Calculated properties

We ran HSE06 hybrid DFT on Sc_Hf–C_O in m-hafnium dioxide (minimum-energy configuration at every charge state) (remark: the supercell may bias an open shell's anisotropy; not checked against measurements) and found that its ΔE^f (q = +2, E_F = E_v, hydrostatic, ΔV/V_0 = -1.5%) is -51 meV, its ΔE^f (q = +2, E_F = E_v, hydrostatic, ΔV/V_0 = +1.5%) is 15 meV, its formation energy at -2% (001) biaxial strain relative to the unstrained crystal, charge state +2, Fermi level at the valence band maximum is -32 meV, its formation energy at +2% (001) biaxial strain relative to the unstrained crystal, charge state +2, Fermi level at the valence band maximum is -160 meV, its strain-induced shift in formation energy for charge state q = +2 with E_F at the valence band maximum, uniaxial stress along [100], ε = -1% is -27 meV and its strain-induced shift in formation energy for charge state q = +2 with E_F at the valence band maximum, uniaxial stress along [100], ε = +1% is 17 meV.

We ran HSE06 hybrid DFT on Zr_Al–Ge_Al in w-aluminum nitride (minimum-energy configuration at every charge state) (remark: not checked against measurements) and found that its ΔE^f (q = -1, E_F = E_v, hydrostatic, ΔV/V_0 = -1.5%) is 321 meV, its ΔE^f (q = -1, E_F = E_v, hydrostatic, ΔV/V_0 = +1.5%) is -316 meV, its formation energy at -2% (001) biaxial strain relative to the unstrained crystal, charge state -1, Fermi level at the valence band maximum is 768 meV, its formation energy at +2% (001) biaxial strain relative to the unstrained crystal, charge state -1, Fermi level at the valence band maximum is -801 meV, its E_form(ε = -1%) − E_form(ε = 0), uniaxial σ ∥ [100], q = -1, E_F = E_V, lowest-energy orientation is 138 meV and its E_form(ε = +1%) − E_form(ε = 0), uniaxial σ ∥ [100], q = -1, E_F = E_V, lowest-energy orientation is -148 meV.

We ran HSE06 hybrid DFT on S_C–B_Si in 4H-silicon carbide (minimum-energy configuration at every charge state) (remark: not checked against measurements) and found that its ΔE_f (q = 0) at a hydrostatic volume change ΔV/V_0 = -1.5% is 66 meV, its ΔE_f (q = 0) at a hydrostatic volume change ΔV/V_0 = +1.5% is -67 meV, its ΔE_form (-2% biaxial strain, (001) plane, q = 0) is 74 meV, its ΔE_form (+2% biaxial strain, (001) plane, q = 0) is -158 meV, its change in defect formation energy at -1% strain under uniaxial stress along [100] for charge state 0, most favorable orientation is 8 meV and its change in defect formation energy at +1% strain under uniaxial stress along [100] for charge state 0, most favorable orientation is -38 meV.